With DFT-HSE06, we obtain for a vacancy–H defect pair (V_{Si}–H_{i}) in beta-silicon nitride (total magnetic moment 1 μB for q = -2 and 0 μB for q = -3) (remark: one charge is never the lowest (negative U); such barriers missed their lab check, and real ones can be far lower) a classical barrier for electron capture at charge state -2 (configuration-coordinate diagram) of 1.77 eV, a Marcus electron-capture barrier, q = -2 of 2.34 eV and a non-radiative hole-capture barrier by Marcus theory, starting from charge state -3 of 0.76 eV.